Calculated properties

Au₂CuSc₃ [#164] / HISS / computed band-gap energy: 0.00 eV